Ru (#194), Ti_Ru + B_i defect complex, 96-site supercell, 3.57 Å apart, sharing 2 host neighbours, B beside 6 Ru by RPBE on rescaled r2SCAN geometries (remark: not checked against measurements) -> binding energy (positive if they attract) 0.080 eV